Computed values

## C14 HfFe2 (P63/mmc)
r²SCAN with spin-orbit coupling, self-consistent results
self-consistent anisotropy constant K in r2SCAN: -0.51 MJ/m³
self-consistent anisotropy energy per magnetic atom in r2SCAN: -0.070 meV

## hexagonal Y$_{3}$N (#194)
r2SCAN results
formation energy: -0.91 eV/atom

## orthorhombic VO (#18)
r²SCAN+U results
formation energy: -1.76 eV/atom
lab value: VO (face-centred cubic, Fm-3m): formation enthalpy = -431.8 kJ/mol (298 K)

## CuCoIn2Se5 (I-42d)
r²SCAN+rVV10 results
net magnetic moment: 0.01 μB/atom

## monoclinic TeO$_{2}$ (#14)
r²SCAN+rVV10 results
net magnetic moment: 0.00 μB/atom

## trigonal Sr$_{2}$As$_{3}$O$_{9}$I(0001) surface (#147)
r²SCAN+rVV10 results
surface energy: 0.08 J/m2

## orthorhombic Y$_{2}$Sr$_{2}$O$_{5}$ (#55)
r2SCAN results
formation energy: -3.44 eV/atom

## tetragonal Mn$_{4}$HgTe$_{4}$ (#139)
HSE06 results
calculated band gap: 2.51 eV